Calculations on WMoS4 (P-6m2) (-1.5% biaxial strain in the (0001) plane) with PBE+D3(BJ) yield an ε⊥ (normal to the (0001) plane) of 0.514 %.
Calculations on Sc4AlN5 (I4/mmm, no. 139) (under 10 GPa pressure) with PBE yield a volume of 10.5 Å^3/atom.
Calculations on an ultrathin sheet of cobalt diiodide (cell parameters taken from FeI2) with HSE06 (remark: doubtful: this k-mesh is coarse for a metal) yield a work function Φ of 5.47 eV.
With PBEsol, we obtain for YTaO4 (P-4m2) (remark: doubtful) an average electron effective mass of 0.65 m_e.